Computed values

| Compound | System | Theory | Remark | Result |
|---|---|---|---|---|
| α-cristobalite SiO2(101) with 4.9 single silanols per nm² | reaction O-HfCl3* + H → O-HfCl2* + HCl (ligand's removal by a hydrogen atom; following O-H* + HfCl4 → O-HfCl3* + HCl; the grafted Hf is bonded to one O and one OH of the surface), 1.63 nm² cell | RPBE//r2SCAN+rVV10 | not checked against measurements | adsorption energy before reaction (negative if bound) 0.04 eV; E$_{rxn}$ (separated products vs. separated reactants) 0.68 eV; E(separated products, best site found) − E(separated reactants) 0.42 eV; ΔE$_{rxn}$ from the separated reactants to the adsorbed products, prior to desorption 0.34 eV; ΔE$_{des}$ of the gaseous product 0.35 eV |
| silicon (100)-(2×1) surface, dimer dangling bonds each saturated by one H | reaction Si-H* + HfCl4 → Si-HfCl3* + HCl (ligand exchange on a hydrogen-ended surface), 1.18 nm² cell | r2SCAN+rVV10 | not checked against measurements | adsorption energy before reaction (negative if bound) -0.46 eV; E$_{rxn}$ (separated products vs. separated reactants) 1.43 eV; ΔE$_{rxn}$ from the separated reactants to the adsorbed products, prior to desorption 1.03 eV; ΔE$_{des}$ of the gaseous product 0.40 eV |